Mg5ZnO6 [P2/m], [001] axis strained by -3.6%, remaining dimensions unchanged / PBE / average nearest-neighbor distance: 2.096 Å / smallest first-neighbour distance of magnesium: 2.086 Å / longest Mg–neighbour distance in the first coordination sphere: 2.113 Å